DFT results

With N12, we obtain for the neutral Cr vacancy (V_Cr) in CrBO4 (I-4) (30 atoms per supercell) a net spin moment of the cell of 3 μB and a largest spin moment on one atom of 0.741 μB.

Calculations on the (010) surface plane of IrRhAl4 (C2/m) (3.6 Å slab) with DFT (PBEsol) yield a calculated band gap of 0.00 eV.

Calculations on CoCu3Al4 (P4/mmm) with HSE06 hybrid DFT (remark: doubtful: it includes the strain energy of another functional's geometry) yield an energy of formation of -0.29 eV per atom.

Calculations on Nb8Ni3Pt (I4mm) with MACE-MPA-0 (machine-learned potential) yield an energy of formation of -0.21 eV per atom.

With DFT (PBEsol), we obtain for the (100) surface plane of TlSe-type In0.5Ga0.5Se (12.2 Å slab) a work function of 4.96 eV.

Calculations on CdInGaSiAs4 (I-4) with DFT (PBEsol) yield a shear modulus (Hill average) of 33.09 GPa, a Young's modulus (Hill average) of 84.75 GPa, a highest zone-centre vibration of the computed cell of 374.0 cm⁻¹, an energy of mixing from CdIn2SiAs4 and CdGa2SiAs4 in the I-42m structure of -1.658 meV/atom, a Poisson's ratio (Hill average) of 0.281 and a longitudinal speed of sound in a polycrystal of 4.530 km/s.

Calculations on CoCuAl3 (R3m) with DFT (PBEsol) yield a lattice constant a of 2.731 Å and a lattice constant c of 31.57 Å.

Calculations on Gd2Nb2PO7 (P1) (middle pair) with HISS yield a calculated widest gap near the Fermi level of 2.214 eV, a calculated gap between filled and empty levels of 2.214 eV, a net spin moment of the cell of 28 μB and a largest spin moment on one atom of 6.947 μB.

With DFT-LDA, we obtain for the (001) surface plane of MnSbSe2Br (Pnma) (12.7 Å slab) (remark: not the ground state) an electron affinity of 4.53 eV.

With DFT (PBEsol), we obtain for the (110) surface of Sc5Al3 (P4/mmm) (4.4 Å film) a density of states within about 0.2 eV of the Fermi level of 1.544 states/eV per atom.

Calculations on neutral Cu in an interstitial position (Cu_i) in Rb2CdNiF6 (Fm-3m) (30 atoms per supercell) with DFT (PBEsol) (remark: not the ground state) yield a net spin moment of the cell of 5 μB and a largest spin moment on one atom of 1.558 μB.

With DFT-LDA, we obtain for the (110) surface of KHSeO3 (P-1) (10.0 Å film) a calculated smallest direct gap of 4.036 eV.

Calculations on Zn substituting for Si in HfSiO4 (I41/amd) (1 in 8) with r2SCAN meta-GGA yield a calculated widest gap near the Fermi level of 5.563 eV and a calculated gap between filled and empty levels of 0.132 eV. In experiments on undoped HfSiO4 (amorphous), the band gap is 6.0 eV.

Calculations on NiCu15 (P-6m2) with HSEsol yield a density of states within about 0.4 eV of the Fermi level of 0.245 states/eV per atom.

With PBE0, we obtain for AlGa4N3As2 (P1) (remark: doubtful: it includes the strain energy of another functional's geometry) an energy of mixing from Al5N3As2 and Ga5N3As2 in the C2 structure of -18.65 meV/atom.

Calculations on H replacing O (H_O) (next to 1 Ni and 2 W) in wolframite NiWO4 (dopant: H, 6.25%) with DFT (PBEsol) (remark: not the ground state) yield a net spin moment of the cell of 7 μB and a largest spin moment on one atom of 1.450 μB.